DFT results

Q: What does PBE0 give for CuIn7Si4F24 (P-43m)?
A: The net spin moment is 0.00 μB per atom.

Q: What does r²SCAN give for Ca2In2NSr2 (I4_1/amd, #141)?
A: The net spin moment is 0.00 μB per atom.

Task: estimate the r²SCANh result for Ag2CuPSe4 (I-4, #82).
Answer: net spin moment 0.00 μB per atom

Task: estimate the r²SCAN+rVV10 result for CaGeSe2 (P2_1/c, #14).
Answer: net spin moment 0.00 μB per atom

Task: estimate the HSE06 result for AgNa3O6Sn2 (C2/m, #12).
Answer: net spin moment 0.00 μB per atom

Q: What does r²SCAN+rVV10 give for Rb2Sn3Br8 (C2/m)?
A: The net spin moment is 0.00 μB per atom.

Q: What does r²SCAN give for BBeFe (Cmcm, #63)?
A: The net spin moment is 0.00 μB per atom.

Q: What does r²SCAN give for As5Cu6Sr2 (I4/mmm, #139)?
A: The net spin moment is 0.00 μB per atom.

Q: What does r²SCAN+rVV10 give for Ag2CuS4Sb (I-42m, #121)?
A: The net spin moment is 0.00 μB per atom.

Task: estimate the r²SCAN+U result for As2Ba2MnO8 (P2_1/c, #14).
Answer: net spin moment 0.00 μB per atom

Task: estimate the r²SCAN result for ordered CaHg0.5Zn0.5S2 (I-42m, #121).
Answer: net spin moment 0.00 μB per atom

Q: What does r²SCAN+rVV10 give for Li2Pd3Sn2 (R3m)?
A: The net spin moment is 0.00 μB per atom.

Task: estimate the HSE06 result for alpha-AlH4Li.
Answer: net spin moment 0.00 μB per atom

Task: estimate the r²SCAN result for Mo3O8Zn2 (P6_3mc, #186).
Answer: net spin moment 0.00 μB per atom

Q: What does HSE06 give for Ca2Fe2GaLaO8 (Pm, #6)?
A: The net spin moment is 0.00 μB per atom.

Task: estimate the r²SCAN+rVV10 result for Al2Ba3Si2 (Immm, #71).
Answer: net spin moment 0.00 μB per atom